Simulation summary

Within PBEsol on HSE06 geometries, F_{O}-Ca_{Hf} in monoclinic HfO2 [No. 14] (charge 0, spin 1/2, on the O site with 3 Hf at a mean 2.08 Å, about C1 symmetry, nucleus: Hf with 7 O at 2.04 to 2.26 Å, 4.01 Å from the atom with the most spin) (remark: this charge is never the stable one; the isotropic part lacks core polarization) is found to have an isotropic ¹⁷⁷Hf hyperfine coupling a of 3.50 MHz and an axial ¹⁷⁷Hf hyperfine coupling b (A∥ = a + 2b) of 4.13 MHz.

Within HSE06-D3(BJ)//r²SCAN+rVV10 with a ωB97M-V cluster correction, the etch step (*Si)(*SiH)2SiBr + Br(g) → (*SiH)2SiBr2 + *Si• (Br• breaking the Si-Si back bond) on Si(110), with one H on each top Si atom (1.25 nm² cell) (remark: r2SCAN+rVV10 missed its lab check on barriers; a barrierless path may exist; a lower path may exist; semilocal DFT tends to lower or remove radicals' barriers; the etchant has already bound at the start; the saddle may be that of another motion; without the halogen atom's spin-orbit coupling) is found to have a transition-state energy (relative to the separated reactants) of 0.01 eV.

The band of the symmetric N-H stretch of NH2 bonded to Si (one mode per cell) at the reacting site after the step N-H* + Hf(NEtMe)4 → N-Hf(NEtMe)3* + HNEtMe on β-Si3N4(0001) with 6.0 NH2 and 6.0 NH per nm² (1.5 nm² cell) was studied in DFT (PBEsol) (remark: such values missed their lab check in r2SCAN+rVV10; the product may have lower forms), where its harmonic wavenumber equals 3392 cm-1.

the reaction MoO2Br2* + Zn* → MoO2Br* + ZnBr* on Mo(110) precovered with 14.3 Zn per nm² (1.12 nm² cell) was studied in optB88-vdW//rev-vdW-DF2 (remark: the same calculation in rev-vdW-DF2 missed its lab check on clean surfaces' barriers; the top lies below the separated reactants or products), where its activation barrier from the separately adsorbed reactants equals -0.06 eV.

Within r2SCAN meta-GGA, a Zn atom (bonded to 4 O; to 3 O without the defect; 3.73 Å from the defect) at an O vacancy holding two H (charge 0; as two H on metals; the missing O was bonded to 2 In and 1 Zn; nearest metals Zn at 1.8 Å, In at 1.9 Å, In at 2.4 Å, In at 3.1 Å and Zn at 3.6 Å) in indium zinc oxide (amorphous, 1 In per 2 Zn) (remark: not checked against measurements; a learned potential made the glass; with the core hole its sign may differ) is found to have an initial-state Zn 1s binding-energy shift (relative to its element's mean in the defect-free film) of 0.64 eV and an initial-state Zn 1s binding-energy shift (relative to the same atom without the defect) of -0.04 eV.

A Ga atom (neighbours O at 1.82, 1.82, 1.82 and 1.91 Å; nearest metal Zn at 3.04 Å; 2.25 Å from the defect) at an O vacancy (charge +2; the missing O was bonded to 2 In, 1 Ga and 1 Zn; nearest metals In at 2.1 Å, Ga at 2.2 Å, In at 2.3 Å, Zn at 2.6 Å and In at 3.2 Å) in non-crystalline In–Ga–Zn oxide with [In]:[Ga]:[Zn] = 2:3:1 was studied in r2SCAN meta-GGA (remark: such values missed their lab check; a learned potential made the glass; the sign means little, as η is near 1), where its quadrupole coupling C_Q of ⁷¹Ga equals 22.9 MHz and its field-gradient asymmetry η equals 0.95.

The band of the rock of CH3 bonded to Si (mixed with the antisymmetric Si-C stretch of CH3 bonded to Si; the 2nd highest in wavenumber of 3 such; 2 modes per cell) at the reacting site before the step O-SiMe3* + MoO2Cl2 → O-MoO2Cl* + SiMe3Cl (earlier: SiMe3(NMe2) binds at O-H and loses NMe2 as HNMe2) on SiO2(101) (α-cristobalite, 4.9 single silanols/nm²) (1.6 nm² per periodic cell) was studied in rev-vdW-DF2 (remark: such values missed their lab check in r2SCAN+rVV10), where its harmonic wavenumber (intensity-weighted mean) equals 748 cm-1.

Within r2SCAN meta-GGA, a Ga atom (neighbours O at 1.87, 1.89, 1.98 and 2.30 Å; nearest metal Ga at 3.13 Å; 1.72 Å from the defect) with the most spin in its sphere at an O vacancy (charge +1; the missing O was bonded to 2 Ga and 1 Zn; nearest metals Ga at 1.7 Å, Ga at 2.5 Å, Zn at 2.6 Å, Ga at 2.9 Å and Ga at 3.5 Å) in amorphous In-Ga-Zn oxide (In:Ga:Zn = 1:4:1) (remark: not checked against measurements; a learned potential made the glass; it may ionize in a larger cell; this method's Ga and In couplings were 30 to 70% too small in two measured radicals; the isotropic part lacks core polarization; this form is never the stable one in HSE06) is found to have an isotropic ⁶⁹Ga hyperfine coupling of 3353 MHz, a principal ⁶⁹Ga hyperfine value (smallest in size) of 3291 MHz, a principal ⁶⁹Ga hyperfine value (middle in size) of 3293 MHz and a principal ⁶⁹Ga hyperfine value (largest in size) of 3476 MHz.

Cl_{Te}-Ag_{Cd} in CdTe (defect charge of 0) was studied in r2SCAN meta-GGA (remark: such values missed their lab check, which had only other elements), where its initial-state Te 3d binding-energy shift from the perfect crystal (mean over 3 atoms 3.5 Å from the defect's centre) equals -0.21 eV, its initial-state Cd 3d binding-energy shift from the perfect crystal (mean over 3 atoms 3.7 Å from the defect's centre) equals 0.18 eV, its initial-state Te 3d binding-energy shift from the perfect crystal (mean over 2 atoms 4.8 Å from the defect's centre) equals 0.07 eV, its initial-state Cd 3d binding-energy shift from the perfect crystal (mean over 3 atoms 5.8 Å from the defect's centre) equals -0.11 eV and its initial-state Te 3d binding-energy shift from the perfect crystal (mean over 3 atoms 5.9 Å from the defect's centre) equals 0.08 eV.

Na_{Al} in AlN (charge -1, spin 1/2, about Cs symmetry, nucleus: Al with 4 N at 1.88 to 1.90 Å, 4.57 Å from the atom with the most spin, mean of 2 alike) was studied in HSE06 hybrid DFT (remark: the isotropic part lacks core polarization), where its isotropic ²⁷Al hyperfine coupling a equals 0.56 MHz and its axial ²⁷Al hyperfine coupling b (A∥ = a + 2b) equals 1.36 MHz.

SiHCl3 adsorbed on Co/Si-terminated CoSi(100) precovered with 1.9 (EtCp) per nm² (slab cell with a surface area of 1.56 nm²) was studied in r²SCAN+rVV10//rev-vdW-DF2 (remark: the same calculation in rev-vdW-DF2 missed its lab check on clean surfaces; it may split as it lands; a pose with a barely broken bond is lower; an adsorbed state may be short-lived; the slab's lower magnetic state isn't used; the clean surface's cell may differ in width; it binds differently on the clean surface), where its change in adsorption energy from the clean surface (positive if weaker) equals 0.61 eV.

Within HSE06 hybrid DFT, interstitial C near the polar-face SiO2/4H-SiC interfaces, model 3 (C-face (000-1) 4H-SiC/a-SiO2 interface 2, 5.0 Å into the SiO2, 1 O + 1 Si bonds when charged +2, 1 O + 2 Si bonds when charged -2) (remark: one site in one model; a metastable level; includes a wider rearrangement of the stack; not converged with the cell's size; this method missed its lab check; includes rebonding) is found to have a vertical level above valence band of 4H-SiC (charge +2 to +1) of 2.83 eV, a relaxation energy after the vertical transition (charge +2 to +1) of 2.45 eV and a mass-weighted displacement ΔQ between the charge states (+2/+1) of 6.5 amu^½ Å.

an MFM capacitor at 0 V (ferroelectric: tetragonal P4mm BaTiO3 (001), both electrodes: Pt (001)) (17 cation planes thick, ending in TiO2, fcc Pt strained to fit the film, abrupt single-domain model, with Nb in place of all the outermost cations at its top interface, polarized toward the top interface, reached by spontaneous reversal from the opposite polarity) was studied in PBEsol on r²SCAN+rVV10 geometries (remark: not checked against measurements; carriers spilled into the film in r2SCAN+rVV10, so barriers and fields reflect a pinned band edge, not the interface in the reference capacitor), where its shift of the top interface's electron barrier from the stoichiometric interface's (with the stoichiometric capacitor polarized the opposite way) equals 0.27 eV.

Within RPBE//rev-vdW-DF2, Al(C2H5)3 adsorbed on Al-terminated RuAl(100) precovered with 7.4 CO per nm² (1.07 nm² cell) (remark: the same calculation in rev-vdW-DF2 missed its lab check on clean surfaces; the layer rearranges into a lower form than its reference; it binds differently on the clean surface) is found to have a change in adsorption energy from the clean surface (positive if weaker) of 1.42 eV.

a free-standing (110) film of 8 cation layers cut from tetragonal (P42/nmc) ZrO2 (indexed on a 3.6 × 3.6 × 5.2 Å cell, with 2 × (O replaced by 2 F) on each face per 26 Å² cell) was studied in r²SCAN on r²SCAN+rVV10 geometries (remark: not checked against measurements; the bare film is only metastable; it may have no barrier to the lower form; only metastable), where its energy change from the bare film (per O replaced by 2 F, taking up HF and giving off H2O, negative if favorable) equals -2.684 eV.

gaseous CH3CHFCH3 (name: 2-fluoropropane) was studied in binary-encounter-Bethe (BEB) theory on G0W0 levels//ωB97X-D3(BJ) (remark: not checked against measurements), where its electron-impact ionization rate coefficient (Maxwellian electrons, kT = 2 eV) equals 7e-17 m³/s, its electron-impact ionization rate coefficient (Maxwellian electrons, kT = 3 eV) equals 8.7e-16 m³/s, its electron-impact ionization rate coefficient (Maxwellian electrons, kT = 5 eV) equals 7.9e-15 m³/s and its electron-impact ionization rate coefficient (Maxwellian electrons, kT = 10 eV) equals 5.2e-14 m³/s.

Within r2SCAN meta-GGA, La on Zr's site next to Y on Hf's site in HfZrO4 [Pc] (polar orthorhombic phase, Hf and Zr in alternate (001) planes, charge 0) is found to have a Bader charge of O (one atom 4.1 Å from the defect's centre) of -1.31 e, a Bader charge of O (one atom 4.6 Å from the defect's centre) of -0.75 e and a Bader charge of O (one atom 6.9 Å from the defect's centre) of -1.34 e.

Within HSE06 hybrid DFT, Sb_{Ga} in GaSb (N↑ − N↓ equivalent to 1 μB at q = +1 and 0 μB at q = 0) (remark: such energies were too low in their lab check) is found to have a vertical photoionization energy (electron release from charge 0) of 0.16 eV, a vertical emission energy if radiative (hole capture at charge 0) of 0.60 eV and a vertical photoionization energy (hole release from charge +1) of 0.72 eV.

Within HSE06 on r²SCAN geometries, an O atom (bonded to 3 In and 1 Zn; 2.55 Å from the defect) at an O vacancy holding two H (charge 0; as two H on metals; the missing O was bonded to 2 In and 1 Ga; nearest metals Ga at 2.0 Å, In at 2.0 Å, In at 2.2 Å, Ga at 3.2 Å and Ga at 3.4 Å) in non-crystalline In–Ga–Zn oxide with [In]:[Ga]:[Zn] = 3:2:1 (remark: such values missed their lab check; a learned potential made the glass; the sign means little, as η is near 1) is found to have a quadrupole coupling C_Q of ¹⁷O of 1.43 MHz.

Within HSE06 hybrid DFT, C_{B}-C_{B} in h-BN (at the measured lattice, charge +1, spin 1/2, about C2v symmetry, nucleus: B with 3 N at 1.43 to 1.46 Å, 2.46 Å from the atom with the most spin) is found to have a quadrupole coupling eQVzz/h of ¹¹B of 3.59 MHz, a field-gradient asymmetry η of 0.27, a net spin on the atom (in its Voronoi cell) of 0.003 electrons, a net s spin on the atom (in its PAW sphere) of -0.001 electrons and a net p spin on the atom (in its PAW sphere) of -0.003 electrons.

Within collision-limit rate theory on PW6B95-D3(BJ)//ωB97X-D3(BJ), the gas-phase protolysis TiHI3 + H2 → TiH2I2 + HI (remark: the same calculation in ωB97M-V missed its lab check on rates; no saddle was found, and the real rate may be far lower; the pair may lose H2 instead) is found to have a log10 of an upper bound on the rate constant in cm³ molecule⁻¹ s⁻¹ (100 °C, high-pressure limit) of -33.4, a log10 of an upper bound on the rate constant in cm³ molecule⁻¹ s⁻¹ (200 °C, high-pressure limit) of -27.9, a log10 of an upper bound on the rate constant in cm³ molecule⁻¹ s⁻¹ (300 °C, high-pressure limit) of -24.2 and a log10 of an upper bound on the rate constant in cm³ molecule⁻¹ s⁻¹ (400 °C, high-pressure limit) of -21.7.

One impact of a neutral 15 eV Ar atom on Cu(111) with 9.1 nm⁻² of Cl added to the clean surface (incidence angle 0° from the normal, aiming point displaced 0.1 Å from the centre of the widest gap between the outermost atoms, closest approach of the incident line 0.09 Å to Cu 0.5 Å down and 1.39 Å to Cu 2.5 Å down from the top, substrate temperature 0 K, depths taken below the uppermost host atom, with negative values above it) was studied in r²SCAN molecular dynamics (remark: one trajectory, not a mean), where its gain in potential energy (at 79.6 fs) equals 6.72 eV, its gain in potential energy (at 98.3 fs) equals 6.15 eV, its gain in potential energy (at 116.6 fs) equals 7.12 eV, its gain in potential energy (at 134.8 fs) equals 7.90 eV and its gain in potential energy (at 175 fs) equals 6.14 eV.

Within r²SCAN+rVV10, a C atom (in C5H8N2; bonded to H, C and N; one of 2 alike) of reacted 1,3-dimethylimidazol-2-ylidene (turned into C5H8N2O (with O from the slab, with no bond to the surface)) on bare Cu2O(111) (coverage 0.81 per nm²) (remark: another termination may be more stable; the surface is metastable, as it has a lower form; includes a rearrangement of the slab; other products may be lower) is found to have a bond length C-H of 1.08 Å, a bond length C-C of 1.35 Å, a bond length C-N of 1.38 Å and a height above the adsorbate-free surface's top heavy atom of 3.1 Å.

Within rev-vdW-DF2//r²SCAN+rVV10, the etch reaction Ni(s) + 4 PF3(g) → Ni(PF3)4(g) of Ni (bulk) [Fm-3m] (remark: only r2SCAN+rVV10 has a lab check's verdict) is found to have an overall reaction energy per atom removed of -1.88 eV.